Calculated properties

Calculations on the nitrogen vacancy with an added hydrogen atom near the interface of Al2O3 deposited on GaN(0001) (0.9 Å into the GaN from interface 2, the N face, (000-1), of GaN against Al2O3) with r²SCAN (remark: one site in one model; a lower state of another sort isn't counted; the passivant doesn't stay bonded at the defect; an unsure charge correction; not checked against measurements) yield an energy released on binding a free H atom, with the defect in charge state +3 both before and after of 3.52 eV and a hydrogen binding energy referenced to the free atom (Fermi energy at the GaN valence-band maximum, positive if favourable) of 3.75 eV.
With scalar-relativistic CCSD(T), we obtain for a pair of neutral P and Mn atoms in vacuum (lowest electronic state found, head-on collision, by centre-of-mass energy) (remark: not checked against measurements) an apsis of the collision at 1 eV of 1.739 Å, an apsis of the collision at 3 eV of 1.602 Å, an apsis of the collision at 10 eV of 1.395 Å, an apsis of the collision at 100 eV of 0.899 Å, an apsis of the collision at 300 eV of 0.685 Å and an apsis of the collision at 1000 eV of 0.4574 Å.